Simulation summary

Calculations on GeO2 (I4/m) with HSE06 hybrid DFT yield a crystal density of 5.117 g/cm^3, a nearest-neighbor distance averaged over all atoms of 1.873 Å, a lattice parameter a of 9.749 Å, a c-axis lattice parameter of 2.858 Å and an average nearest-neighbor distance at the 6-coordinate Ge site of 1.893 Å. In the lab, GeO2 (α) shows a density of 6.239 g/cm³.